With r2SCAN, we obtain for a Ga atom (neighbours O at 1.80, 1.82, 1.91 and 1.92 Å; nearest metal In at 3.10 Å; 4.67 Å from the defect) at an O vacancy (charge +1; the missing O was bonded to 1 In, 1 Ga and 2 Zn; nearest metals In at 1.9 Å, Zn at 2.3 Å, Zn at 2.4 Å, Ga at 2.7 Å and Zn at 3.6 Å) in low-density amorphous InGaZnO4 (5.24 g/cm³) (remark: not checked against measurements; a learned potential made the glass; this method's Ga and In couplings were 30 to 70% too small in two measured radicals; the isotropic part lacks core polarization; this form is never the stable one in HSE06) a ⁶⁹Ga isotropic hyperfine coupling constant of 93.3 MHz, a ⁶⁹Ga principal hyperfine coupling (smallest in magnitude) of 90.1 MHz, a ⁶⁹Ga hyperfine principal value (intermediate in magnitude) of 90.6 MHz and a ⁶⁹Ga hyperfine tensor eigenvalue of greatest magnitude of 99.3 MHz.
Calculations on a nearest-neighbor C_Si–C_O pair in α-quartz SiO2 (charge -1, spin 1/2, about C1 symmetry, nucleus: O with 2 Si at 1.58 to 1.65 Å, 2.66 Å from the atom with the most spin) with PBEsol on HSE06 geometries (remark: this charge is never the stable one) yield a Fermi contact hyperfine coupling a_iso of ¹⁷O of -11.1 MHz, an anisotropic ¹⁷O hyperfine coupling constant b (A∥ = a + 2b) of -3.07 MHz, a ¹⁷O nuclear quadrupole coupling e²Qq/h of -5.56 MHz and an integrated spin magnetization in the atom's Voronoi volume of 0.020 electrons.